r²SCAN with HSE06 band edges gives a C_O center in silver cobalt oxide (AgCoO2) (No. 194) (Wyckoff 4f, x = 1/3, y = 2/3, z = 0.16, chemical potentials most favourable to this defect) (remark: further charges may be stable) a formation energy with Fermi level at valence band top (charge 0) of 5.85 eV, a formation energy with Fermi level at valence band top (charge -1) of 7.56 eV and a formation energy with Fermi level at valence band top (charge -2) of 9.87 eV.
r²SCAN with HSE06 band edges predicts that a Li_Cd center in ZnCd3S4 (No. 215) (Δμ at the growth limit of lowest defect ΔH_f) has a formation energy with Fermi level at valence band top (charge +1) of 0.96 eV, a formation energy with Fermi level at valence band top (charge 0) of 1.19 eV and a formation energy with Fermi level at valence band top (charge -1) of 1.50 eV.
r²SCAN+rVV10 with HSE06 band edges gives Sn on In's site in In8As7P (F-43m) (site 16e at 0.13 0.13 0.13, in the growth that favours it most) (remark: further charges may be stable) a formation energy with Fermi level at valence band top (charge +1) of -0.55 eV and a formation energy with Fermi level at valence band top (charge 0) of -0.03 eV.
r²SCAN with HSE06 band edges gives a C_N center in calcium silicon nitride (CaSiN2) (No. 61) (8c site (0.15, 0.72, 0.04), most favorable growth conditions for this defect) a formation energy with Fermi level at valence band top (charge +1) of 0.73 eV, a formation energy with Fermi level at valence band top (charge 0) of 1.88 eV and a formation energy with Fermi level at valence band top (charge -1) of 3.72 eV.
r²SCAN with HSE06 band edges predicts that a Li_Sr center in Ga2Sr3O6 (No. 139) (4e (0, 0, 0.18), under optimal growth conditions for forming this defect) (remark: further charges may be stable) has a formation energy with Fermi level at valence band top (charge +1) of 3.31 eV, a formation energy with Fermi level at valence band top (charge 0) of 2.33 eV and a formation energy with Fermi level at valence band top (charge -1) of 3.00 eV.
r²SCAN with HSE06 band edges gives a Vac_Mo center in Mo3Bi10O24 (No. 5) (4c site (0.13, 0.96, 0.93), most favorable growth conditions for this defect) (remark: further charges may be stable; From another starting structure this defect rearranged the whole cell, so a lower form exists, its energies are upper limits, and its levels may be wrong) a formation energy with Fermi level at valence band top (charge -6) of 16.26 eV.
r²SCAN with HSE06 band edges predicts that a Sc_Mg center in calcite-type magnesium carbonate (Δμ at the growth limit of lowest defect ΔH_f) has a formation energy with Fermi level at valence band top (charge +1) of -3.06 eV, a formation energy with Fermi level at valence band top (charge 0) of 2.58 eV, a formation energy with Fermi level at valence band top (charge -1) of 8.35 eV, a formation energy with Fermi level at valence band top (charge -2) of 15.25 eV and a formation energy with Fermi level at valence band top (charge -3) of 22.33 eV.
r²SCAN with HSE06 band edges gives a La_Sr center in double perovskite TaScSr2O6 (No. 14) (Δμ at the growth limit of lowest defect ΔH_f) (remark: further charges may be stable) a formation energy with Fermi level at valence band top (charge +1) of -4.25 eV.